formula  symmetry  case  functional  remark  result
Ge2SSe3  C2  -  PBE+D3  doubtful  harmonic mean of the directional hole effective masses 0.539 m_0
Ba2TiSnO6  P4mm  -0.5% biaxial strain in the (001) plane  GGA-PBE  doubtful  harmonic mean of the directional hole effective masses 1.135 m_0
In3AlO6  R3  +2.4% biaxial strain in the (10-10) plane  GGA-PBE  doubtful  harmonic mean of the directional hole effective masses 1.535 m_0
LuGa3O6  Cm  +1.2% biaxial strain in the (010) plane  PBE+D3(BJ)  -  harmonic mean of the directional hole effective masses 0.973 m_0
TiSiC2  Cm  -0.8% biaxial strain in the (001) plane  r²SCAN  -  harmonic mean of the directional hole effective masses 0.873 m_0
In6AsPO8  P23  -  LDA  -  harmonic mean of the directional hole effective masses 0.240 m_0
Ga2Al2SbPAs2  Ama2  -  TPSS  -  harmonic mean of the directional hole effective masses 0.182 m_0
In2GaAl3P6  Cm  -  GGA-PBE  doubtful  harmonic mean of the directional hole effective masses 0.281 m_0
BAlP2  P3m1  -  rev-vdW-DF2  -  harmonic mean of the directional hole effective masses 0.415 m_0
scandium orthoaluminate  I4/mcm  -  WC  doubtful  harmonic mean of the directional hole effective masses 1.086 m_0
In2Ga3AlN6  P3m1  +0.8% biaxial strain in the (11-20) plane  GGA-PBE  -  harmonic mean of the directional hole effective masses 0.347 m_0; ΔE vs. the undeformed cell 1.502 meV atom⁻¹; average in-plane stress (tensile positive) 2.441 GPa
CsCl-type potassium iodide  -  +1.6% biaxial strain in the (110) plane  LDA  -  harmonic mean of the directional hole effective masses 0.776 m_0; ΔE vs. the undeformed cell 1.709 meV atom⁻¹; average in-plane stress (tensile positive) 0.462 GPa
Cu2GaBS4  I-4  -  GGA-PBEsol  -  harmonic mean of the directional hole effective masses 0.827 m_0
GaAl2P3  Cc  +2.4% biaxial strain in the (010) plane  GGA-PBE  -  harmonic mean of the directional hole effective masses 0.294 m_0; ΔE vs. the undeformed cell 12.41 meV atom⁻¹; average in-plane stress (tensile positive) 3.929 GPa
W3MoS2Se6  Pm  -  GFN1-xTB (tight binding)  -  harmonic mean of the directional hole effective masses 0.776 m_0
beta-Ge3N4  P63/m  -  r2SCAN+D3(BJ)  doubtful  harmonic mean of the directional hole effective masses 6.154 m_0